| formula | case | functional | remark | result |
|---|---|---|---|---|
| clean Ge/Si(001)-(2×1) surface with three Ge layers on top | reaction PH3(g) → PH2* + H* (dissociative adsorption) at the two atoms of one dimer (bare Ge and bare Ge), surface cell area 2.36 nm² | transition-state theory on rev-vdW-DF2//r2SCAN+rVV10 | r2SCAN+rVV10 missed its lab check on barriers | log₁₀ of the first-order rate constant for reaction from the adsorbed state, in s⁻¹, at 800 °C 8.2; log₁₀ of the first-order rate constant for reaction from the adsorbed state, in s⁻¹, at 1000 °C 8.9 |
| c-boron monoarsenide | carbon replacing boron (C_B), q = +1, defect density 1×10²⁰ cm⁻³, without phonon-carrier scattering | HSE06 (partly with r2SCAN force constants) + T-matrix and Boltzmann transport | the same calculation in r2SCAN missed its lab check on dopants that give free carriers | mean rate of pure mass-difference scattering of phonons by defects at 1.5 THz 5.5e-05 ns⁻¹; mean rate of pure mass-difference scattering of phonons by defects at 2 THz 0.00018 ns⁻¹; mean rate of pure mass-difference scattering of phonons by defects at 3 THz 0.0010 ns⁻¹; mean rate of pure mass-difference scattering of phonons by defects at 4 THz 0.0047 ns⁻¹; mean rate of pure mass-difference scattering of phonons by defects at 6 THz 0.016 ns⁻¹; mean rate of pure mass-difference scattering of phonons by defects at 8 THz 0.0037 ns⁻¹ |
| hydrolytic Si–N scission mediated by aqueous NH3 in a Si(NH2)2F-NHSiH3 cluster representing silicon nitride | plus 3 explicit H2O, etchant conc. 1 M, proceeding associatively | ωB97M-V/SMD//B3LYP-D4 | this method missed its lab check; the change with temperature is unreliable; probably overstates the barrier, as another protonated group would leave first; another path, with a much lower barrier, may be taken instead; ωB97M-V's Si-N barriers are far below those from measured etch rates | Gibbs free energy barrier at 80 °C (largest rise from the reactants or any preceding minimum) 60.2 kJ/mol; log₁₀(k_TST/s⁻¹) per bond (80 °C, [etchant] = 1 M) 4.0 |
| gas-phase dissociative electron attachment e⁻ + GaH(OMe)2 → Ga(OMe)2 + H⁻ | - | ωB97M-V//ωB97X-D3(BJ) | not checked against measurements | thermochemical threshold Eth(0 K) 2.63 eV |
| low-density a-InGaZnO4 model with ρ = 5.24 g·cm⁻³ | Ga atom (neighbours O at 1.87, 1.90, 1.92, 1.93 and 1.98 Å; nearest metal Ga at 2.70 Å; 4.94 Å from the defect) at an O vacancy (charge +1; the missing O was bonded to 1 In, 1 Ga and 1 Zn; nearest metals In at 2.3 Å, Zn at 2.6 Å, Zn at 2.8 Å, Ga at 2.9 Å and In at 3.1 Å) | r²SCAN | a learned potential made the glass; it may ionize in a larger cell; this form is never the stable one in HSE06 | s-projected atomic spin population (PAW sphere) 0.005 electrons; p-orbital spin population in the atom's PAW sphere 0.003 electrons; spin-up minus spin-down d occupation in the atom's PAW sphere 0.001 electrons |
| surface-bound Al(N(CH3)2)I2 on the (110) facet of gamma-phase TiAl terminated by aluminum atoms | - | r2SCAN+rVV10//rev-vdW-DF2 | the same calculation in rev-vdW-DF2 missed its lab check on binding energies; some starts fell apart, so it may be short-lived; the slab's lower magnetic state isn't used | ΔG_ads (harmonic approximation, 200 °C, 10 Pa) -1.27 eV; ΔG_ads (harmonic approximation, 300 °C, 10 Pa) -0.97 eV; ΔG_ads (harmonic approximation, 400 °C, 10 Pa) -0.67 eV |
| product complex of the gas-phase protolysis WH2Cp2 + HI → WH2CpI + CpH | in the singlet electronic state | ωB97M-V//ωB97X-D3(BJ) | not checked against measurements | relative enthalpy ΔH at 298 K (isolated reactants taken as zero) -25.0 kJ/mol |
| loss of one H atom from adsorbed CH2CCC to the Ru(0001) surface, leaving CHCCC* and H* | - | optB88-vdW//rev-vdW-DF2 | the same calculation in rev-vdW-DF2 missed its lab check | ETS − EIS, with the adsorbed reactant as initial state 0.71 eV |
| Al(CH3CH(CH2)CH3)2(N,N'-dimethylacetamidinate) adsorbed on IrAl(110) with mixed Al–Ir termination | Me-amd: N,N'-dimethylacetamidinate | rev-vdW-DF2 | - | closest Al(ads)–Ir(surf) contact 2.52 Å; shortest adsorbate-surface Al-Al bond length 3.01 Å; closest N(ads)–Al(surf) contact 2.03 Å; closest N(ads)–Ir(surf) contact 2.15 Å; longest Al-C bond length in the adsorbate 2.02 Å; r_max(C–C), adsorbate-internal bonds 1.54 Å |
| non-crystalline In–Ga–Zn oxide with [In]:[Ga]:[Zn] = 1:3:2 | O atom (bonded to 3 Ga; 3.54 Å from the defect) at interstitial H (charge +1; as a hydroxyl; nearest metals Ga at 2.4 Å, Zn at 2.5 Å, Ga at 2.9 Å, In at 3.0 Å and In at 3.0 Å) | LAK on r2SCAN geometries | such values missed their lab check; a learned potential made the glass | ¹⁷O quadrupolar coupling constant C_Q 5.06 MHz |
| chlorinated monoclinic HfO2(-111), with 9.2 Cl per nm² | reaction Hf(hfac)3* + Cl* + Hhfac(g) → Hf(hfac)4* + HCl(g) at a top Hf atom (originally bonded to 4 O and 3 Cl), 1.31 nm² cell | HSE06-D3(BJ)//r2SCAN+rVV10 | not checked against measurements; a state may be metastable; crowded by its periodic images; includes the strain of a crowded layer; may include a rearrangement of the surface | reaction energy of the ligand's uptake 0.20 eV |
| elemental silicon-I | arsenic–vacancy pair (E center) (As_Si–V_Si), charge 0, spin 1/2, about Cs symmetry, nucleus: Si with 4 Si at 2.35 to 2.36 Å, 3.83 Å from the atom with the most spin, mean of 2 alike | HSE06 | - | Voronoi spin population of the atom 0.037 electrons; s-projected spin magnetization within the atom's PAW sphere 0.003 electrons; p-orbital spin population in the atom's PAW sphere 0.013 electrons; atomic d spin population ρd (PAW sphere) 0.001 electrons |
| 2H-WS2 (space group P63/mmc) with Nb replacing 3.12% of the W atoms (5.7×10²⁰ cm⁻³) | bulk layered material, ordered neutral dopants, lattice constants fixed at pristine r2SCAN+rVV10 values, SOC neglected | LAK on r2SCAN+rVV10 geometries | not checked against measurements | hole–dopant coupling strength (RMS matrix element × cell volume, Δk = 0.57 Å⁻¹, 0.52 eV from the VBM) 87 eV Å³ |
| an isolated pair of neutral Cl and Hg atoms | lowest electronic state found, relative to the separate atoms | scalar-relativistic MP2 | not checked against measurements | two-body interaction energy at 1.6 Å separation 10.29 eV; two-body interaction energy at 1.8 Å separation 3.169 eV; two-body interaction energy at 2 Å separation 0.253 eV; two-body interaction energy at 2.2 Å separation -0.735 eV |
| gaseous TiH2F⁻ | triplet, anion of: fluorodihydridotitanium | ωB97M-V//ωB97X-D3(BJ) | the singlet is spin-contaminated, so the true gap is probably about twice this | ΔE(triplet → singlet) excluding zero-point energy 0.27 eV |
| the reaction AlCl* + H* → Al* + HCl* on Cu(111) | - | RPBE//rev-vdW-DF2 | only an estimate, as no saddle converged; the top lies below the separated reactants or products | E_act vs. separately adsorbed reactants 2.02 eV |